{"formula": "InGaZnO4", "sg": "P2/m, No. 10", "case": "Mn at the Ga position, Ga and Zn ordered in rows, charge +1, spin 3/2, about Cs symmetry, nucleus: In with 6 O at 2.13 to 2.26 Å, 3.62 Å from the atom with the most spin, mean of 2 alike", "xc": "HSE06 hybrid DFT", "remark": "the sign means little, as η is near 1", "NQCC of ¹¹⁵In [MHz]": -164, "EFG asymmetry (V_xx − V_yy)/V_zz": 0.94}
{"formula": "antipolar orthorhombic (Pbca) HfO2 co-doped with 3.12 cat.% Lu and 3.12 cat.% Nb", "case": "0 GPa, Hf30LuNbO64 quasirandom supercell, single configuration", "xc": "r2SCAN meta-GGA", "remark": "not checked against measurements", "shortest pseudocubic lattice parameter [Å]": 5.008, "intermediate pseudocubic lattice constant [Å]": 5.065, "longest pseudocubic lattice parameter [Å]": 5.231}
{"formula": "pristine Cu(111)", "case": "ordered monolayer of the thiol C6HF5S (R-SH → RS* + ½ H2, R = pentafluorophenyl), Γ = 3.64 molecules nm⁻², 2/cell", "xc": "rev-vdW-DF2", "remark": "without the metal adatoms that real thiolates bind", "average number of bonds between adsorbate and surface, N_b [per molecule]": 3, "mean d(S_mol–Cu_surf) [Å]": 2.35}
{"formula": "bare m-HfO2(-111) surface", "case": "C atom (bonded to 3 H and In, and to Hf of the surface) of intact adsorbed InMe3, θ = 0.76 nm⁻²", "xc": "r2SCAN ΔSCF on r2SCAN+rVV10 geometries", "remark": "not checked against measurements", "C 1s XPS chemical shift vs. gas-phase In(CH3)3 (C bonded to 3 H and In) [eV]": -0.77, "initial-state part of the C 1s shift (relative to C bonded to 3 H and In in gaseous InMe3) [eV]": 0.47, "final-state (screening) part of the C 1s shift (relative to C bonded to 3 H and In in gaseous InMe3) [eV]": -1.24}
{"formula": "amorphous TiO2 surface bearing 4.1 OH groups per nm²", "case": "reaction O-H* + MoO2Cl2 → O-MoO2Cl* + HCl at a full inhibitor layer of 3-hexyne (bound by hexyne + H* → C6H11*; 2.7 per nm²), less one molecule per cell,, 1.46 nm² supercell", "xc": "r2SCAN+rVV10", "remark": "an unconfirmed saddle; one patch of a glass that a learned potential made", "d_TS(H–Cl), reacting atoms [Å]": 1.42, "d_TS(Mo–O), reacting atoms [Å]": 2.01, "d_TS(O–H), reacting atoms [Å]": 1.43, "d_TS(Mo–Cl), reacting atoms [Å]": 3.26}
{"formula": "Cu2O", "sg": "Pn-3m", "case": "N on O's site next to a vacancy of O, charge -1, atom: O with 4 Cu at 1.84 to 1.95 Å, 3.4 Å from the defect", "xc": "HSE06 ΔSCF on r2SCAN geometries", "remark": "such values missed their lab check", "ΔBE(O 1s) vs. defect-free bulk [eV]": -0.83}
{"formula": "tetragonal (P42/nmc) ZrO2 with Er on 6.25% of the cation sites and compensating vacancies on 1.56% of the O sites", "case": "clamped to the polar phase's (111) plane at +2% biaxial strain, in its own lowest orientation, one quasi-random Zr30Er2O63 cell", "xc": "r2SCAN meta-GGA", "remark": "the same calculation in r2SCAN+rVV10 missed its lab check; the tetragonal cell is distorted, and is tetragonal only on average", "tr(ε^S)/3 (static, relative)": 40.5, "clamped out-of-plane static dielectric constant, with the fourfold axis tilted about 55° from the normal": 28.3, "minimum principal value of the static relative permittivity tensor at fixed strain": 20.4, "intermediate principal low-frequency dielectric constant at constant strain, ionic plus electronic": 34.3, "largest principal static relative permittivity ε^S": 66.6}
{"formula": "a single Ag adatom on Pd(111)", "xc": "transition-state theory on PBEsol", "remark": "the same calculation in r2SCAN+rVV10 missed its lab check on barriers", "Γ_hop per path in the easiest direction at 25 °C [s⁻¹]": 3.9e+10}
{"formula": "the reaction CH3C(O)CHC(CH2)O* → CH2C(O)CHC(CH2)O* + H* on Ru(10-11)", "xc": "rev-vdW-DF2", "remark": "not checked against measurements", "reaction energy at infinite separation of the adsorbed species [eV]": -0.51}
{"formula": "a-Ga2O3", "case": "O atom (neighbours Ga at 1.84 Å (which has 4 O), Ga at 1.89 Å (6 O), Ga at 1.90 Å (5 O)), non-defective cell, melt-quench realization 4, spectrum broadened by 1 eV, photon energies calibrated using the experimental ZnO peak", "xc": "LAK with a full core hole on r2SCAN geometries", "remark": "such values missed their lab check; a learned potential made the glass", "rising-edge energy at 0.25 Mb in the O K-edge absorption spectrum [eV]": 532.96, "O K-edge XAS centroid (528–548 eV) [eV]": 539.23, "location of the 1st of 4 maxima in the O K-edge absorption cross-section [eV]": 535.5, "O K-edge photoabsorption peak location (no. 2 of 4) [eV]": 537.8, "energy of the 3rd of 4 peaks in the O K-edge XAS spectrum [eV]": 539.6, "O K-edge NEXAFS peak position (4th of 4) [eV]": 543.5}
{"formula": "hafnon (HfSiO4)", "case": "Hf vacancy, total magnetic moment 0 μB for q = 0 and 1 μB for q = -1", "xc": "DD-r2SCAN", "remark": "a lower electronic state was found; one charge is never the lowest (negative U); the carrier changes its orbital on the way; one vibration describes it poorly; such barriers missed their lab check, and real ones can be far lower", "Marcus electron-capture barrier, q = 0 [eV]": 0.24, "classical hole-capture energy barrier from the crossing of the configuration-coordinate curves, initial charge -1 [eV]": 0.38, "hole capture barrier from Marcus theory (initial charge state -1) [eV]": 0.19}
{"formula": "a-In–Ga–Zn–O with cation ratio In:Ga:Zn = 5:1:3", "case": "Zn atom (with a share of the trapped electrons; neighbours O at 1.97, 2.02 and 2.04 Å; nearest metal Zn at 2.51 Å; 1.67 Å from the defect) at an O vacancy (charge 0; the missing O was bonded to 2 In and 2 Zn; nearest metals Zn at 1.7 Å, Zn at 1.8 Å, In at 2.4 Å, In at 2.7 Å and Zn at 2.7 Å)", "xc": "HSE06 on r2SCAN geometries", "remark": "such values missed their lab check; a learned potential made the glass", "zinc-67 quadrupolar coupling C_Q [MHz]": -10.7, "electric-field-gradient (EFG) asymmetry η": 0.10}
{"formula": "H/Si(110) at a coverage of one H on every top-layer Si atom", "case": "etch step (*Si)(*SiH)2SiH + H2O(g) → (*Si)(*SiH)SiH(OH) + *SiH2 (H2O breaking the Si-Si chain bond), 1.25 nm² surface cell", "xc": "HSE06-D3(BJ)//r2SCAN+rVV10 with a CCSD(T) cluster correction", "remark": "r2SCAN+rVV10 missed its lab check on barriers", "barrier height ΔE‡ above the adsorbed pre-reaction complex [eV]": 2.07, "ΔE_TS vs. isolated reactants [eV]": 1.95, "reverse activation energy [eV]": 1.73, "effective barrier (largest energy rise from an earlier to a later state along the pathway) [eV]": 2.07}
{"formula": "S_Se in free-standing monolayer penta-PdSe2", "xc": "r2SCAN+rVV10", "remark": "the carrier is lower when delocalised; such values missed their lab check", "(-1/0) defect level above the top of the valence band [eV]": 2.22, "(-1/0) defect level below the bottom of the conduction band [eV]": -0.61, "(0/-1) charge transition level relative to the vacuum level [eV]": -3.39}
{"formula": "α-Al2O3(0001) hydroxylated to 15.3 bridge-bonded OH per nm²", "case": "ordered monolayer of the silanetriol C12H28O3Si (O-H* + R-Si(OH)3 → O-Si(OH)2R* + H2O, R = dodecyl), Γ = 3.41 molecules nm⁻², 2/cell", "xc": "rev-vdW-DF2", "remark": "this kind of calculation missed its lab check; such changes were mostly too negative; the silanes aren't cross-linked", "work function change upon coating (vacuum level shift, no band bending) [eV]": 1.31}
{"formula": "O vacancy in the vicinity of the a-SiO2/a-Al2O3 interface", "case": "site with 1 Al and 1 Si neighbors in amorphous SiO2, 1.4 Å away from interface 2", "xc": "HISS", "remark": "one site in one model; shallow levels aren't counted", "equilibrium trap charge state with E_F at E_v of a-Al2O3 [e]": 2, "stable charge state with the Fermi level at the conduction band minimum of a-Al2O3 [e]": 0.00}
{"formula": "the gas-phase dissociative electron attachment e⁻ + AsH2(SiH3) → AsH(SiH3) + H⁻", "xc": "PBE0-D3(BJ)//ωB97X-D3(BJ)", "remark": "not checked against measurements", "thermochemical threshold at 0 K [eV]": 2.43}
{"formula": "gas-phase dissociative ionization e⁻ + TiCpMe3 → TiMe3 + Cp⁺ + 2 e⁻", "xc": "PBE0-D3(BJ)//ωB97X-D3(BJ)", "remark": "not checked against measurements", "thermochemical threshold at 0 K [eV]": 11.90}
{"formula": "Si3N4 on polar GaN surfaces", "case": "N atom (bonded to 3 Si at 1.71 to 1.84 Å; 5.7 Å into the amorphous Si3N4 from the interface at the Ga face (0001) of GaN) in a stack", "xc": "HSE06 ΔSCF", "remark": "atoms' shifts narrowly missed their lab check; one small model of the interface; includes this model's interface dipole", "N 1s core-level shift with respect to the mean binding energy in the GaN interior [eV]": 0.19}
{"formula": "solid Zn(tmeda)(C3F5O2)(Et) (C3F5O2 has SMILES O=C([O-])C(F)(F)C(F)(F)F)", "case": "molecular crystal in the P21/c structure, primitive cell of 4 formula units", "xc": "r2SCAN-D4//rev-vdW-DF2", "remark": "the same calculation in rev-vdW-DF2 missed its lab check on differences between like compounds", "ΔE_sub (static, no vibrations) [kJ mol⁻¹]": 118.0, "approximate solid-to-gas enthalpy change at 298 K (static energy change − 2RT) [kJ mol⁻¹]": 113.0, "static sublimation energy (D4 dispersion term only) [kJ mol⁻¹]": 58.7}
{"formula": "amorphous oxide of In and Zn in the atomic ratio 1:1", "case": "Zn atom (bonded to 4 O at 1.89 to 2.08 Å) (the lower in coupling of 2 such), defect-free, melt-quenched sample 2", "xc": "HSE06 on r2SCAN geometries", "remark": "such values missed their lab check; a learned potential made the glass", "zinc-67 quadrupolar coupling C_Q [MHz]": -25.8}
{"formula": "Co", "sg": "P63/mmc", "case": "free-standing 1.06 nm thick (10-10) film, 10 atomic layers, both faces Co-terminated and cut 0.71 Å above the next layer, 300 K, current along [1-210]", "xc": "RPBE on rescaled PBEsol geometries", "remark": "not checked against measurements", "conductance per unit width in the ballistic limit [G₀/nm]": 16.3, "ballistic conductance per unit cross-sectional area [×10¹⁵ S/m²]": 1.16, "specific ballistic conductance (G/A) divided by its bulk value": 1.09, "ratio of electrical conductivity to that of the bulk for a common constant relaxation time": 1.11, "relative contribution of the majority spin channel to the total ballistic conductance [%]": 46}
{"formula": "low-cristobalite SiO2 (101) facet terminated by single silanols at 4.9/nm²", "case": "C atom (in C9H17HfN2O3; bonded to H, 2 C and Hf) of the adsorbed product of the step O-Hf(C5H5)(NMe2)2* + O3 → O-Hf(NMe2)2(C5H5O3)* (earlier: HfCp(NMe2)3 binds at O-H and loses NMe2 as HNMe2), θ = 0.61 nm⁻²", "xc": "PBEsol ΔSCF on r2SCAN+rVV10 geometries", "remark": "its lab check passed, but had no case like this; the product may have lower forms", "C 1s core-level binding energy (CLBE, from the surface's pre-adsorption vacuum level, aligned to one measured peak) [eV]": 289.14}
{"formula": "gas-phase dissociative electron attachment e⁻ + In(OMe) → In + OCH3⁻", "xc": "ωB97M-V//ωB97X-D3(BJ)", "remark": "not checked against measurements", "thermochemical threshold at 0 K [eV]": 1.89}